Computed values

| Crystal | Symmetry | System | Functional | Remark | Result | measured |
|---|---|---|---|---|---|---|
| the reaction Ru(cymene)(chd)* → Ru(cyclo[CH2CHCHCHCHCH])(cymene)* + H* on Ru(0001) precovered with 0.6 cymene per nm² | - | 1.59 nm² cell, chd: 1,3-cyclohexadiene, cymene: p-cymene | harmonic transition-state theory on rev-vdW-DF2 | this method missed its lab check on clean surfaces' barriers; may be too fast, as any rise to the separated fragments isn't counted | log10 of the rate constant of the forward reaction in s⁻¹ at 200 °C 5.1; log10 of the rate constant of the forward reaction in s⁻¹ at 300 °C 6.5; log10 of the rate constant of the forward reaction in s⁻¹ at 400 °C 7.5 | - |
| gaseous Ga(acac) | - | name: (acetylacetonato)gallium | binary-encounter-Bethe (BEB) theory on Hartree-Fock orbitals with an ωB97M-V threshold | not checked against measurements | total electron ionization cross section at 10 eV 0.366 Å²; total electron ionization cross section at 12 eV 1.09 Å²; total electron ionization cross section at 15 eV 2.32 Å²; total electron ionization cross section at 20 eV 5.40 Å²; total electron ionization cross section at 30 eV 10.4 Å²; total electron ionization cross section at 50 eV 15.0 Å² | - |
| gas-phase DEA reaction GaHFCl + e⁻ → GaHF⁻ + Cl | - | - | r2SCAN-D4//ωB97X-D3(BJ) | not checked against measurements | thermodynamic energy threshold E_thr at 0 K 2.69 eV | - |
| Cu(111) (clean surface) | - | inhibitor layer of ethanol (bound by EtOH → C2H5O* + ½ H2), 1.48 nm² cell | optB88-vdW//r2SCAN+rVV10 | r2SCAN+rVV10 missed its lab check on layers' densities and losses | ΔE_rxn per added molecule, 0 → 0.7 nm⁻² -0.41 eV; ΔE_rxn per added molecule, 0.7 → 1.3 nm⁻² -0.41 eV; ΔE_rxn per added molecule, 1.3 → 2 nm⁻² -0.42 eV; ΔE_rxn per added molecule, 2 → 2.7 nm⁻² -0.33 eV; ΔE_rxn per added molecule, 2.7 → 3.4 nm⁻² -0.30 eV; ΔE_rxn per added molecule, 3.4 → 4 nm⁻² -0.35 eV | - |
| solid Co(C7H10N2)2(C8H5F3NO)2 (C7H10N2 has SMILES CN(C)c1ccncc1, C8H5F3NO has SMILES [O-]C(=Cc1ccccn1)C(F)(F)F) | - | molecular crystal, space group P-1, 1 formula unit per primitive cell | rev-vdW-DF2 | - | d_avg(Co–O) 2.026 Å; d_avg(Co–N) 2.152 Å; intermolecular d_min(F···H) 2.30 Å; intermolecular d_min(C···H) 2.72 Å; closest intermolecular H···H contact 2.19 Å | - |
| thermal-mode ALD of NiSi2, step 1 NiCl2, step 2 Si2Cl6, step 3 H2, on the Si-terminated NiSi2(111) growth surface | - | doses: 10 Pa for 2 s then 100 Pa for 10 s then 100 Pa for 10 s, with 5 s purges | a mean-field microkinetic model on r2SCAN+rVV10//rev-vdW-DF2 (worse than guessing on published processes) | this model missed its lab check; growth from the precursor alone may be false; some by-products' volatility is assumed; saturation is unsure, as dense layers rebuild the surface; self-limited growth, off the film's composition | net Ni growth per cycle at 400 °C 3.6 atoms/nm²; net Si growth per cycle at 400 °C 0.0076 atoms/nm² | - |
| regular C-C bond with added 2 H near the interface of SiO2 on the polar faces of 4H-SiC (model 4) | - | 1.1 Å into the 4H-SiC from interface 1, the Si face, (0001), of 4H-SiC against SiO2 | DFT (r2SCAN) | one site in one model; the defect moves or rebonds away from this site; not checked against measurements | passivation energy E_pass vs. H2 molecules at EF = Ev + Eg/2 of 4H-SiC (exothermic if negative) -0.08 eV | - |
| free-standing 2H-MoS2 ML with W at one Mo site and an H atom adsorbed beside it | - | - | hybrid DFT (HSE06) | not checked against measurements | pair binding energy (> 0 is attractive) for neutral pair from neutral constituents 0.00 eV | - |
| K2SrIn7 | Cmcm | r2SCAN structure, axes a < b < c | r2SCAN + SOC + Boltzmann transport with a constant mean free path | the same calculation in r2SCAN missed its lab check | low-field ordinary Hall constant at 295 K for a field applied along the a direction (positive if hole-like) -6.55 ×10⁻¹⁰ m³/C; 295 K ordinary Hall coeff. (low field, B along b, − for electrons, + for holes) 15.0 ×10⁻¹⁰ m³/C; low-field ordinary Hall coefficient RH at 295 K for B ∥ c 12.7 ×10⁻¹⁰ m³/C; ordinary Hall effect (OHE) coefficient averaged over orientations at 295 K (weak field, negative for electrons) 7.02 ×10⁻¹⁰ m³/C | - |
| indium nitride (InN) | P63mc | As_In at the (0001) I1 stacking fault, charge 0 | PBEsol on r2SCAN geometries | not checked against measurements; the reference site may not be converged; the charge may not stay on the guest | ΔE_seg (site adjacent to the fault plane, nearest position, negative = segregation favored) -0.059 eV; minimum segregation energy among sites near the fault, negative if attractive -0.061 eV | - |
| gas-phase dissociative ionization e⁻ + TiCl2(NMe2)2 → TiCl(NMe2)2⁺ + Cl + 2 e⁻ | - | - | r2SCAN-D4//ωB97X-D3(BJ) | not checked against measurements | thermodynamic energy threshold E_thr at 0 K 11.03 eV | - |
| beta-gallium(III) oxide | - | Ga self-interstitial next to a C dopant on an O site, charge +1, on the Ga site with 4 O at 1.84 to 1.87 Å and the O site with 3 Ga at 1.84 to 1.94 Å, atom: Ga with 1 C at 1.82 Å, 3 O at 1.87 to 1.94 Å and 1 Ga at 2.52 Å, part of the defect | r2SCAN ΔSCF | such values missed their lab check, which had only other elements | Ga 2p XPS chemical shift vs. the mean of all gallium sites in the defect-free crystal 0.05 eV; Ga 2p BE shift due to initial-state effects, relative to the pristine bulk value averaged over Ga sites 0.58 eV; final-state contribution to the Ga 2p core-level shift relative to the average over Ga sites in the perfect crystal -0.53 eV | - |
| V_O in amorphous In-Ga-Zn-O (In:Ga:Zn = 2:1:1 at. ratio) | - | 171-atom sample no. 2, Fermi level at the conduction band minimum, against ½O2 | hybrid DFT (HSE06) | a learned potential made the glass; not checked against measurements; corrected for the glass's own relaxation | formation plus migration energy for long-range diffusion, from the lowest-energy site, charge state +2 2.94 eV | - |
| 4H-SiC | P63mc | Al on Si's site next to interstitial H, in its lowest form at each charge | DFT (r2SCAN) | not checked against measurements | defect relaxation volume for q = 0 6.6 Å3; rate of change of formation energy with (001) in-plane biaxial tensile strain at charge 0 -162 meV/%; strain derivative of the defect formation energy for uniaxial stress along [100] (tensile strain positive), charge state 0, minimum over defect orientations -72 meV/%; maximum ∂E_form/∂ε over orientations, uniaxial tension along [100] with lateral relaxation, charge state 0 -61 meV/% | - |
| reactant-side complex (gas-phase oxidative addition, Mo(CO)5 + Si2H6 → Mo(SiH3)2(CO)5) | - | singlet | ωB97M-V//ωB97X-D3(BJ) | not checked against measurements | ΔH_298 with respect to the isolated reactants -86.8 kJ mol⁻¹ | - |
| the reaction CH3C(CH2)CH2* → CH3C(CH)CH2* + H* on Al/Sc-terminated Al3Sc(111) | - | - | rev-vdW-DF2 | not checked against measurements | energy of reaction with all species adsorbed separately -0.27 eV | - |
| Li2Tl | Cmcm | r2SCAN structure, axes a < c < b | r2SCAN + Boltzmann transport with a constant relaxation time | this method missed its lab check on Hall coefficients for a constant mean free path | low-field ordinary Hall constant at 295 K for a field applied along the a direction (positive if hole-like) 1.48 ×10⁻¹⁰ m³/C; 295 K ordinary Hall coeff. (low field, B along b, − for electrons, + for holes) 0.866 ×10⁻¹⁰ m³/C; low-field ordinary Hall coefficient RH at 295 K for B ∥ c 1.09 ×10⁻¹⁰ m³/C; ordinary Hall effect (OHE) coefficient averaged over orientations at 295 K (weak field, negative for electrons) 1.15 ×10⁻¹⁰ m³/C | - |
| α-quartz silica | - | Al dopant on a Si site, net spin 2 μB at charge +1 and 1 μB at charge 0 | HISS + one-dimensional multiphonon theory with HSE06 coupling | from an extrapolated curve; such values missed their lab check badly, and real capture can be far faster | direct multiphonon-emission cross section for valence-band hole capture at 300 K, q = 0 1.3e-15 cm² | - |
| gas-phase reaction [SrEt2]2 → 2 SrEt2 | - | - | PBE0-D3(BJ) | not checked against measurements | ΔH_diss(298 K) 231.1 kJ mol⁻¹; ΔS_rxn at 298 K and 1 bar 178 J/(mol K) | - |
| bare TiN(100) | - | O atom (bonded to C, and to Ti of the surface) of intact adsorbed acetic acid, coverage 0.86 per nm² | PBEsol ΔSCF on r2SCAN+rVV10 geometries | not checked against measurements | ΔEB(O 1s) relative to C-bonded O in AcOH gas with the surface's pre-adsorption work function added -2.70 eV | - |
| short-circuited TiN(111)/Zn0.67Mg0.33O(0001)/TiN(111) capacitor with a wurtzite film and Ti-terminated electrodes | - | 8 cation planes thick, ordered alloy with zigzag chains of the rarer cation, rock-salt TiN strained to fit the film, single domain, at the interface that the polarization points toward | r2SCAN+rVV10 | not checked against measurements; the electrode is strained by up to 6.1%; an interface reacted; the film reconstructed here | number of contacts from film Zn to electrode Ti, normalized by interface area 11.0 per nm²; shortest contact distance between film Zn and electrode Ti atoms 3.02 Å; average Zn–Ti contact length (Zn in the film, Ti in the electrode) 3.03 Å | - |
| hexagonal boron nitride | - | H interstitial next to a C dopant on a B site, at the measured lattice, charge 0, C3v symmetry, local vibrational mode: the only one, mainly a stretch of C-H | DFT (r2SCAN) | - | single-mode anharmonic fundamental ν01 2988 cm^-1; first overtone ν02 (anharmonic) 5861 cm^-1; anharmonic fundamental wavenumber with deuterium substituted for hydrogen 2216 cm^-1; frequency ratio r = ω_H/ωD including anharmonicity 1.348; relative anharmonic shift from the harmonic wavenumber -3.8 % | - |
| molybdenum (Mo) | Im-3m | (701)-oriented surface, unreconstructed, vicinal to (100) | LDA on rescaled PBEsol geometries | not checked against measurements | work function Φ 4.2 eV | Mo (Im-3m): work function 4.55 eV (zero-temperature intercept of linear fit in T) |
| non-polar orthorhombic (Pbcn) HfO2 with Ce on 3.12% of the cation sites | - | stress-free, one quasi-random Hf31CeO64 cell | DFT-LDA | not checked against measurements | energy difference from the polar Pca2_1 phase, E − E(Pca2_1) 121.9 meV per formula unit | - |